First-principles data

trigonal Bi₂Sn₂Te₅ (P-3m1, trigonal) was studied in HSE06+D3, where its κ_L along a at room temperature (HSE06, BTE) equals 2.21 W m-1 K-1, its bb component of the lattice thermal conductivity tensor at room temperature (BTE with HSE06 force constants) equals 2.21 W m-1 K-1, its κ_L,c (300 K, BTE, HSE06) equals 1.52 W m-1 K-1, its four-phonon scattering rate normalized to the total rate for heat-carrying phonons at room temperature (BTE at the HSE06 level) equals 10.1 %, its HSE06 BTE lattice thermal conductivity κ_L in the best-conducting direction at room temperature equals 2.21 W m-1 K-1 and its κ-weighted median phonon MFP (HSE06, BTE, 300 K) equals 15.5 nm.
orthorhombic perovskite LaTmO₃ was studied in HSE06 (remark: 4f moments left out), where its net magnetic moment μ equals 0.0 μ_B/atom.
Within r2SCAN+U, hexagonal Sr₂Mo₃O₈ (P6₃mc, hexagonal) is found to have a 4-phonon to total scattering rate ratio τ_4ph⁻¹/τ_tot⁻¹ for heat-carrying modes (phonon BTE, r2SCAN+U, 300 K) of 2.3 % and an increase in κ_L for isotopically pure versus natural material at room temperature in r2SCAN+U of 1.0 %.
Within r²SCAN, Ag2BeSnS4 (I-42m) is found to have a G-modulus of 22 GPa and a Young's modulus of 60 GPa.
CrZrSbO6 (P42nm) was studied in r2SCAN+U, where its B_0 equals 213 GPa.
Within HSEsol, orthorhombic InI₂ (Pnna, orthorhombic) (remark: without LO-TO splitting) is found to have an ω_max(Γ) of 196 cm⁻¹.
Within r2SCAN+rVV10 with the gap of HSE06, with independent particles, monoclinic YSb₃Se₆ (P2₁/m, monoclinic) is found to have a largest principal static electronic refractive index n(0) of 3.52 and a single-oscillator energy E_0 of 3.3 eV.
tetragonal NaInTe₂ (I4/mcm, tetragonal) was studied in G0W0 from r2SCAN (with r2SCAN's spin-orbit coupling added), where its theoretical minimum direct band gap (G0W0+SOC) equals 1.92 eV and its theoretical ΔE_g (direct minus fundamental, SOC-corrected G0W0) equals 0.26 eV.